Computed values

GaPd6Zr (P4/mmm) by HSE12 -> density of states within about 0.4 eV of the Fermi level 0.177 states/eV per atom
HfZrTi2As2 (Cmcm) by AM05 (remark: doubtful: it includes the strain energy of another functional's geometry) -> energy of formation -1.01 eV/atom